PET-OMat-S (machine-learned potential) run on PdPt3S8 (space group C2/m, no. 12) finished: atomic volume = 18.1 Å³ per atom